At the PET-MAD (a learned potential) level, B migration in charge state +1 along the Si⁰–Si²⁺–O path at the Si(001)/SiO2 interface (model A, entry 47, Si–Si bond length 2.36 Å, Si–O–Si bond angle 147°) shows a formation energy E_f with respect to the atom in crystalline silicon and a host of the same charge of 2.68 eV and a migration energy barrier of 1.71 eV.
According to PET-MAD (a learned potential), H hopping along O-Si⁴⁺-O in amorphous SiO2, model A (around 40: Si-O-Si 128° and 128°) with charge +1 has a formation energy E_f with respect to the atom in crystalline silicon and a host of the same charge of -0.83 eV and a hop reaction energy (EFS − EIS) of 0.564 eV.